DFT results

DFT-PBEsol predicts that the (001) surface of Ta3WRu2 in Imma (6.7 Å film) has a calculated band gap E_g of 0.00 eV.
DFT-PBEsol gives MnFe3PtPd intermetallic in Pmm2 (remark: doubtful) an average volume per atom of 12.5 Å³ per atom.
DFT-PBEsol predicts that B2AsP in P-4m2 has a calculated band gap E_g of 0.92 eV.
DFT (LDA) predicts that a zincblende beryllium oxide(110) slab (5.4 Å thick film) has an ionization potential of 7.49 eV.
rVV10 gives a sheet of Sr2SnI6 (strontium tin iodide) in C2/m (1-layer) a hole effective mass (harmonic mean over directions) of 1.202 m_0.
r2SCAN+rVV10 gives AlB2N2P in P3m1 an enthalpy of formation of -0.58 eV per atom.
rev-vdW-DF2 gives substitutional lead on the scandium site (Pb_Sc) in wolframite-type scandium tantalate in P2/c (1-in-4 replacement) (remark: doubtful: it includes the strain energy of another functional's geometry) a substitutional energy of 7.94 eV.
DFT (LDA) predicts that Pb substituting for Ga (next to 1 In and 3 Se) in InGaSe2 in P-6m2 (1 in 12) (remark: doubtful: it includes the strain energy of another functional's geometry) has a substitutional energy of 1.25 eV.
DFT-HSE06 gives the neutral nickel vacancy (V_Ni) (site 2 of 2) in Ni6InSn intermetallic in P-6m2 (24-atom simulation cell, with respect to the elemental phases) (remark: doubtful: it includes the strain energy of another functional's geometry) an E_f of 0.80 eV.
PET-OMat-S (machine-learned potential) predicts that Pb4SnS4Se in Imm2 has a lowest Γ-point phonon frequency excluding acoustic modes (imaginary reported as negative) of -93.28 cm⁻¹.
DFT-HSE06 gives CoTeO3 (cobalt tellurite) in Pnma (remark: not the ground state) an enthalpy of formation of -1.19 eV per atom.
DFT-r2SCAN gives a Cd4HgS4Se(11-20) slab in R3m (8.3 Å thick film) an electron affinity (EA) of 4.34 eV.
DFT-r2SCAN predicts that substitutional platinum on the palladium site (Pt_Pd) in RhPd2Cu9 intermetallic in P4/mmm (1-in-8 replacement) has a substitutional energy of -0.24 eV.
SG4 gives the (010) surface of CdHg2S2Se in Cmc21 (10.9 Å film) a calculated band gap E_g of 0.74 eV.
DFT-r2SCAN gives Ag2Hg6BiSbO12 in R-3 an electron effective mass of 0.64 m_0.
HSE12 predicts that HfTi3Pd4In2Sb2 in C2 (remark: doubtful) has an electron effective mass of 0.82 m_0.
DFT-r2SCAN predicts that a (111)-oriented surface of Fe2Rh6B (iron rhodium boride) in Fm-3m (4.5 Å thick film) has an electron work function of 4.98 eV.
DFT-HSE06 gives Cs4Cu3NiAs4 (cesium copper nickel arsenide) in P1 (remark: doubtful: it includes the strain energy of another functional's geometry) an alloy formation enthalpy from the C2/m parent compounds CsCuAs and CsNiAs of -12.95 meV atom⁻¹.
r2SCAN+D4+SOC predicts that a (010)-oriented surface of BaMgS2 (barium magnesium sulfide) in Pmmn (12.5 Å thick film) (remark: doubtful: it includes the strain energy of another functional's geometry) has a surface energy γ of 0.62 J/m2.
TASK gives ScInSe3 (scandium indium selenide) in Cmc2_1 a calculated band gap E_g of 1.42 eV.
SevenNet-l3i5 (machine-learned potential) gives TlHfS2F in P2_1/m an enthalpy of formation of -1.79 eV per atom.
DFT-r2SCAN predicts that the neutral carbon interstitial (C_i) in RuIrO4 (ruthenium iridium oxide) in Cmmm (calculated in a cell of 24 atoms) has an electronic density of states near the Fermi level (within about 0.4 eV) of 0.419 states/eV per atom.
DFT-PBEsol predicts that substitutional titanium on the gold site (Ti_Au) in L12 AuCu3 in Pm-3m (1-in-8 replacement) has an electronic density of states near the Fermi level (within about 0.4 eV) of 0.374 states/eV per atom.
DFT-HSE06 predicts that a (100)-oriented surface of Cs2ZnSnTe4 (cesium zinc tin telluride) in I-42m (4.5 Å thick film) has an average nearest-neighbor distance ⟨d_NN⟩ of 2.980 Å, a distance between the top and bottom atomic planes of the slab of 2.765 Å and a separation of the closest pair of atoms of 2.737 Å.